First-principles data

compound	space group	method	volume per atom [Å^3/atom]
Co2MgP2	I4/mmm	r2SCAN	13